Computed values

With PBEsol+D3(BJ), we obtain for Ge2N2O (#44) (-1% equibiaxial strain in (100)) a hole effective mass (harmonic mean over directions) of 1.363 m_0.
With mBJ, we obtain for BaLa2PbO6 (#148) a hole effective mass (harmonic mean over directions) of 1.162 m_0.
With r2SCAN+rVV10, we obtain for PbSrPBr (R3m) (+1.5% uniaxial strain along [1-100]) a hole effective mass (harmonic mean over directions) of 0.815 m_0, a strain-induced change in total energy of 1.016 meV per atom and a uniaxial stress σ (positive in tension) of 0.733 GPa.
Calculations on BaCaCdP2 (#36) with r2SCAN (remark: doubtful) yield a hole effective mass (harmonic mean over directions) of 0.341 m_0.
With optB88-vdW, we obtain for Al3P2As (#156) a hole effective mass (harmonic mean over directions) of 0.321 m_0.
With r2SCAN, we obtain for antimony trisulfide (#167) (1.5 GPa) a hole effective mass (harmonic mean over directions) of 0.625 m_0 and a median photon energy of the optical transitions of 3.619 eV.
Calculations on MgBe3Ge4P8 (C2) (-0.75% biaxial strain in the (001) plane) with PBEsol yield a hole effective mass (harmonic mean over directions) of 0.304 m_0, a strain-induced change in total energy of 1.241 meV per atom and an average in-plane normal stress (+ tensile, − compressive) of -1.373 GPa.
Calculations on K2O8IBr (#119) with M11-L yield a hole effective mass (harmonic mean over directions) of 3.901 m_0.
With PBEsol, we obtain for NaLiSn2Cl6 (#146) a hole effective mass (harmonic mean over directions) of 1.641 m_0, an arithmetic mean of the Voigt and Reuss shear moduli of 4.91 GPa, a polycrystalline Young's modulus (Hill) of 13.40 GPa, an elastic modulus C11 of 24.96 GPa and an elastic modulus C12 of 18.06 GPa.
With rev-vdW-DF2, we obtain for SnGeSSe (#6) (under +1.5% shear between [100] and [001]) a hole effective mass (harmonic mean over directions) of 0.279 m_0, a strain-induced change in total energy of 0.305 meV per atom and a shear stress component of 0.271 GPa.
Calculations on C28H10F8S4 (#14) with r2SCAN+D3(BJ) (remark: doubtful) yield a hole effective mass (harmonic mean over directions) of 2.012 m_0.
Calculations on C12H28NiP2Se4 (P21/c) (at 6 GPa) with rVV10 (remark: doubtful) yield a hole effective mass (harmonic mean over directions) of 7.158 m_0.
Calculations on Ba2Bi2O5 (#14) (4.5 GPa) with r2SCAN yield a hole effective mass (harmonic mean over directions) of 1.455 m_0.
With HSE06, we obtain for AgTlSiSe4 (#82) (remark: doubtful) a hole effective mass (harmonic mean over directions) of 0.453 m_0.
Calculations on Ba4AgAuO6 (#63) (20 GPa) with r2SCAN yield a hole effective mass (harmonic mean over directions) of 0.608 m_0.
Calculations on RbLiH2Br2Cl2 (#5) with PBEsol yield a hole effective mass (harmonic mean over directions) of 1.602 m_0.
Calculations on Hf2FePdP2 (#115) with TPSS yield a hole effective mass (harmonic mean over directions) of 0.847 m_0.
Calculations on InO (P41212) with HLE17 (remark: doubtful) yield a hole effective mass (harmonic mean over directions) of 8.906 m_0.
With r2SCAN, we obtain for aluminum sulfide (#109) a hole effective mass (harmonic mean over directions) of 0.866 m_0, an arithmetic mean of the Voigt and Reuss shear moduli of 22.26 GPa, a polycrystalline Young's modulus (Hill) of 55.06 GPa, an elastic modulus C11 of 88.26 GPa and an elastic modulus C12 of 12.25 GPa.
With AM05, we obtain for Ni2FeTaO6 (#146) a hole effective mass (harmonic mean over directions) of 2.233 m_0 and a maximum local spin moment of 3.828 Bohr magnetons.
Calculations on Na2SnTe3 (#36) with PBEsol (remark: doubtful) yield a hole effective mass (harmonic mean over directions) of 0.365 m_0.
Calculations on BaPbCl4 (P4/mmm) with GAM yield a hole effective mass (harmonic mean over directions) of 1.773 m_0, an elastic modulus C11 of 47.29 GPa, an elastic modulus C12 of 31.05 GPa, an elastic modulus C13 of 20.68 GPa and an elastic modulus C33 of 59.06 GPa.
With HSE06+D3, we obtain for sulfur (#15) (under +1.5% shear between [010] and [001]) (remark: doubtful) a hole effective mass (harmonic mean over directions) of 0.621 m_0.
With PBEsol, we obtain for InAl4Sb4As (I-4) a hole effective mass (harmonic mean over directions) of 0.168 m_0, an arithmetic mean of the Voigt and Reuss shear moduli of 28.62 GPa, a polycrystalline Young's modulus (Hill) of 73.08 GPa, an elastic modulus C11 of 86.81 GPa and an elastic modulus C12 of 35.26 GPa.